DFT results

At the PET-OMAD-S+D3(BJ) (machine-learned potential) level, NaLiSe2 (P63/mmc) shows a ΔEf of -0.84 eV per atom. At the PBEsol level, Cd2TeSe (P3m1) shows a mass density of 5.745 g/cc, a mean nearest-neighbour distance of 2.683 Å, a unit cell dimension a of 4.448 Å, a c-axis length of 7.279 Å and a mean interatomic distance between tellurium and its 4 nearest neighbouring atoms of 2.785 Å. According to vdW-DF-cx, a free-standing 2D crystal of NbS2 (two layers, parallel, S over a hollow) has a WF of 6.20 eV. At the EAM (force field) level, Ni6FePt (Fm-3m, No. 225) (1 + 1 superlattice) shows a bulk elastic modulus of 195 GPa. According to r2SCAN+D3(BJ), a free-standing 2D crystal of CuI (two layers, parallel, I over I) has a bilayer E_bind per unit area of 0.182 J/m2. According to SevenNet-l3i5 (machine-learned potential), MgSnSe2 (Pm) has a ΔEf of -0.72 eV per atom. At the r2SCAN level, a free-standing 2D crystal of InS shows an ionization potential of 6.70 eV. At the LDA level, a free-standing 2D crystal of WSe2 (two layers, turned 180°, Se over Se) shows an ionization potential of 5.37 eV. At the mBJ level, AlBNP (P3m1, No. 156) shows a hole conductivity effective mass (directional harmonic mean) of 0.433 m0. According to PBE, BiSb (P2_1/m, No. 11) (2 + 2 superlattice) has a mass density of 7.932 g/cc, a mean nearest-neighbour distance of 3.006 Å, a unit cell dimension a of 6.528 Å, a b-axis length of 4.476 Å, a c-axis length of 9.510 Å and a β angle of the conventional unit cell of 94.75 deg. Experiment gives BiSb (R-3m) a density of 8.392 g/cm³ (284.15 K, specific gravity of Bi-Sb alloy). At the PBE level, ZrTiNbN3 (P3m1, No. 156) (remark: doubtful: it includes the strain energy of another functional's geometry) shows a ΔEf of -1.43 eV per atom. According to MEAM (force field), MnCoNi (I4mm, No. 107) has a second-order elastic constant C44 of 85.93 GPa, a maximum zone-centre vibrational frequency of the computational cell of 258.6 cm⁻¹, a ν_VRH of 0.327, a polycrystalline P-wave velocity of 5.685 km s⁻¹, a transverse wave speed cT in a polycrystalline solid of 2.882 km s⁻¹ and a Debye temperature from elastic constants of 427.7 K. According to r2SCAN, Ti6AlInC2 (P4/mmm) (1 + 1 superlattice) (remark: doubtful: it includes the strain energy of another functional's geometry) has a ΔEf of -0.68 eV per atom. At the HSE06 level, a free-standing 2D crystal of MoS2 (two layers, parallel, S over a hollow) shows a theoretical VBM–CBM gap of 1.80 eV. According to r2SCAN, NiPd (P-6m2, No. 187) (1 + 1 superlattice) (remark: doubtful) has a net magnetization of 0.56 μ_B/atom. At the PBE level, rock-salt CsBr (Fm-3m) shows a maximum zone-centre vibrational frequency of the computational cell of 63.66 cm⁻¹.